formula & system & functional & remark & ¹⁷O QCC (C_Q) [MHz] \\
\hline
melt-quenched amorphous InGaZnO4 (quench rate 3 K/ps) & O atom (bonded to 1 In, 1 Ga and 1 Zn at 1.82 to 2.11 Å), quenched structure 4, no defects & LAK on r2SCAN geometries & such values missed their lab check; a learned potential made the glass; the sign means little, as η is near 1 & 3.59 \\